DFT results

r2SCAN run on B1 Fe1 Ir1, (100) thin film, slab thickness of about 8 Å, indexed in the ordered cell, Fe atoms nearest the surface replaced with Ru finished: total magnetic moment per atom = 0.8 Bohr magnetons per atom
PBEsol run on TaRuFeAl (F-43m), (110) surface, 4.2 Å film finished: total magnetic moment per atom = 0.1 Bohr magnetons per atom
PBEsol run on Cu1 Mn1 Se4 Sn1 Zn1 (C2) finished: total magnetic moment per atom = 0.5 Bohr magnetons per atom
r2SCAN run on Cs2 Cu1 I6 Mn1 (I4/mmm) finished: total magnetic moment per atom = 0.4 Bohr magnetons per atom